At the HSE06-D3(BJ)//r2SCAN+rVV10 level, the reaction SiH2Cl2(g) → SiHCl2* + H* (dissociative adsorption) at the two atoms of one dimer (bare Si and bare Si) on clean Si(001)-(2×1) surface with a nearby C atom in the nearest equivalent top site without a bond to the reaction site (2.36 nm² cell) (remark: not checked against measurements) shows an energy of adsorption before reaction, with negative values for bound states of -0.61 eV and an energy of the product relative to the separated reactants of -2.61 eV.

At the HSE06-D3(BJ)//r2SCAN+rVV10 with a ωB97M-V cluster correction level, the etch step (*N)2(*NH)SiF + HF(g) → (*N)2SiF2···*NH2 (HF adding across the Si-N back bond (to *NH); biaxially strained by +4%) on β-Si₃N₄(0001) with 6.0 × 10¹⁴ NH₂/cm² and 6.0 × 10¹⁴ NH/cm² (1.62 nm² cell) (remark: not checked against measurements) shows an energy change on adsorption of the intact reactant (negative if bound) of -0.67 eV and an E(product) − E(separated reactants) of 0.15 eV.

At the r2SCAN+rVV10 level, the ligand transfer F* + Si(CH3)4 → CH3* + SiF(CH3)3, which hands CH3 to a top Zr atom (originally bonded to 6 F) on β-ZrF4(100) (1.54 nm² cell) (remark: not checked against measurements) shows an energy of adsorption before the reaction step (negative if bound) of -0.54 eV, a ΔEr from isolated reactants to desorbed products of 0.72 eV, a reaction energy with products still adsorbed, relative to the separated reactants of -0.27 eV and an energy of the desorbed gaseous product relative to its adsorbed state of 0.99 eV.

At the rev-vdW-DF2//r2SCAN+rVV10 level, the reaction SiH4(g) → SiH3* + H* (dissociative adsorption; SiH3 goes to the P atom and H to the Ga atom) at the two atoms of one dimer (bare Ga and bare P) on clean GaP(001) with the (2×4) mixed-dimer reconstruction (2.36 nm² cell) (remark: not checked against measurements) shows an energy of adsorption before reaction, with negative values for bound states of -0.19 eV and an energy of the product relative to the separated reactants of -0.75 eV.

At the rev-vdW-DF2//r2SCAN+rVV10 level, the reaction SiH2Cl2(g) → SiH2Cl* + Cl* (dissociative adsorption) at the two atoms of one dimer (bare Si and bare Si) on otherwise H-covered Si(001)-2×1, with one Sb atom in the nearest like top site that isn't bonded to the site (no H on Sb, 2.36 nm² cell) (remark: not checked against measurements) shows an energy of adsorption before reaction, with negative values for bound states of -0.42 eV and an energy of the product relative to the separated reactants of -2.27 eV.

According to r2SCAN+rVV10, the etch step CH2F2(g) → CH2F (on 1 N) + F (on 1 Ga) (CH2F2 breaking its C-F bond) on bare GaN(10-10) (0.99 nm² cell) (remark: not checked against measurements) has an energy change on adsorption of the intact reactant (negative if bound) of -0.72 eV and an E(product) − E(separated reactants) of -2.71 eV.

According to RPBE//r2SCAN+rVV10, the etch step *AlF2 + HCl(g) → *AlF2-Cl + H (on 1 O) (HCl splitting its H-Cl bond) on amorphous Al2O3 with 7.2 F per nm² (at a site with one Al that starts bonded to F at 1.65, F at 1.72, O at 1.79 and O at 1.82 Å, 1.11 nm² cell) (remark: not checked against measurements; one patch of a glass that a learned potential made; one site of one small amorphous model; the surface is metastable, as it has a lower form) has an energy change on adsorption of the intact reactant (negative if bound) of -0.28 eV and an E(product) − E(separated reactants) of 0.55 eV.

At the HSE06-D3(BJ)//r2SCAN+rVV10 level, the etch step (*O)2SiF2 + CHF3(g) → (*O)SiF3 + *OCHF2 (CHF3 breaking the Si-O back bond; once the site has reacted with 1 HF) on α-cristobalite SiO₂ cut along the (101) plane and hydroxylated to 4.9 Q³ Si–OH groups per nm² (1.63 nm² cell) (remark: not checked against measurements) shows an energy change on adsorption of the intact reactant (negative if bound) of -0.23 eV, an E(product) − E(separated reactants) of 0.13 eV and a reaction energy ΔE at the best site identified (product minus isolated reactants) of -0.01 eV.